Computed values

A neutral iron vacancy defect in daubréelite (Cr2FeS4) (cell size N_atoms = 28) was studied in r2SCAN meta-GGA, where its electronic DOS in a window of about ±0.4 eV centered on the Fermi energy equals 0.215 states/eV per atom, its spin polarization P close to the Fermi level equals 95.61 %, its net spin magnetic moment per cell equals 10 μ_B and its maximum site-projected spin moment equals 3.504 μ_B.
Within r2SCAN meta-GGA, a zirconium dopant on a scandium site in B2 AlSc (substitution level 1/16) is found to have an electronic DOS in a window of about ±0.4 eV centered on the Fermi energy of 0.473 states/eV per atom.